First-principles data

monoclinic AlB5N6 (Cm, No. 8)
functional: PET-MAD-S 1.6 (machine-learned potential)
remark: doubtful: it includes the strain energy of another functional's geometry
E_f: -1.22 eV atom⁻¹

monoclinic ordered Hf0.75Zr0.25O2 (C2/c, No. 15)
functional: DFT (PBEsol)
theoretical density: 9.609 g/cm3
mean nearest-neighbour (NN) spacing: 2.056 Å
lattice parameter a: 10.07 Å
b-axis lattice constant: 10.07 Å
c lattice constant: 7.194 Å
lattice parameter β (conventional cell): 134.4 °

hexagonal PbCrNb (P-62m, No. 189)
functional: DFT (PBEsol)
theoretical density: 10.82 g/cm3
mean nearest-neighbour (NN) spacing: 2.799 Å
lattice parameter a: 7.873 Å
c lattice constant: 3.020 Å
⟨d⟩ from the Pb site to its 9 NNs: 2.859 Å

hexagonal MoB2 (molybdenum diboride) (P6/mmm, No. 191), lattice parameters set to MnB2 values
functional: DFT (PBEsol)
D(E) averaged from about 0.4 eV below to about 0.4 eV above EF: 0.389 states/eV per atom

rhombohedral FeMgO2 (R-3m, No. 166)
functional: optB86b-vdW
net magnetic moment μ: 1.00 Bohr magnetons per atom

orthorhombic W3Ti2 (Fmmm, No. 69)
functional: SCAN
calculated band-gap energy: 0.00 eV

Ca2SeSO6 (Pmn21), +3.6% biaxial strain in the (001) plane, other dimensions held
functional: HSE06@PBE
calculated band-gap energy: 5.71 eV

trigonal ZnCu5 (P-3m1, No. 164), (11-20) plane strained biaxially by -2.4%
functional: MACE-MPA-0 (machine-learned potential)
energy relative to the unstrained structure: 9.718 meV per atom
average in-plane stress (σxx + σyy)/2 (tensile > 0): -5.276 GPa